Simulation summary

At the G0W0@ωB97X-D3(BJ)//ωB97X-D3(BJ) level, gaseous BH3(SMe2) (name: (dimethyl sulfide)trihydridoboron) (remark: not checked against measurements) shows a binding energy of occupied level 11 (counted from the highest, with levels of like energy grouped) of 21.0 eV, a binding energy of occupied level 12 (counted from the highest, with levels of like energy grouped) of 23.7 eV and a binding energy of occupied level 13 (counted from the highest, with levels of like energy grouped) of 26.2 eV.